Simulation summary

Ce5Nb2O12 (#12), temperature: 300 by Boltzmann equation in PET-OMat, on a structure that the potential relaxed and DFT didn't → mean frequency-normalised phonon linewidth at 300 K from MLIP-based Boltzmann transport 2.46 %, fractional contribution of the wave-like channel to κph at T = 300 K from the BTE using a machine-learning potential (MLP) 9.51 %, fractional four-phonon scattering rate Γ4/Γ_tot of heat-carrying phonons at 300 K from the Boltzmann transport equation (BTE) using an ML interatomic potential 4.0 %, phonon mean-free-path at a normalised accumulated thermal conductivity of 0.5 at 300 K (Peierls–Boltzmann equation, ML interatomic potential) 35.4 nm
Ga4GeSb2Se (#82) by HSE06 → theoretical direct band gap 0.89 eV
ordered Hf0.25Zr0.75N (#166) by r²SCAN, from the Fermi surface → mean plasma frequency 7.91 eV
ThSe2 (#62) by r²SCAN+rVV10 → ρ 8.48 g/cm³, decomposition energy (negative if stable) -91 meV atom⁻¹, cohesive energy of the solid 5.96 eV/atom; vs observed: density = 8.5 g/cm³